According to transition-state theory on HSE06-D3(BJ)//r2SCAN+rVV10, the reaction SiH2Cl2(g) → SiHCl2* + H* (dissociative adsorption; SiHCl2 goes to the Si adatom and H to the Si rest atom) at an adatom and the nearest rest atom (bare Si and bare Si) on clean adatom-covered Si(111)-(2×2) surface (lateral cell area of 1.54 nm²) (remark: r2SCAN+rVV10 missed its lab check on barriers) has a log k (base 10, s⁻¹) referenced to the adsorbed state, T = 800 °C of 9.6 and a log k (base 10, s⁻¹) referenced to the adsorbed state, T = 1000 °C of 10.0.
According to transition-state theory on r2SCAN+rVV10, the reaction SiH2Cl* + H* → SiH2* + HCl(g) (elimination from an adsorbed fragment; the group's Cl leaves with the other site's H) at neighbouring atoms of two dimers in one row (Ge-SiH2Cl and Ge-H) on 2×1-reconstructed Ge(001), otherwise H-terminated (lateral cell area of 2.56 nm²) (remark: not checked against measurements; the products lie above the transition state) has a log10 of the rate coefficient in s⁻¹ for crossing the barrier from the path's starting point at 300 °C of -9.6, a log10 of the rate coefficient in s⁻¹ for crossing the barrier from the path's starting point at 400 °C of -6.1 and a log10 of the rate coefficient in s⁻¹ for crossing the barrier from the path's starting point at 500 °C of -3.6.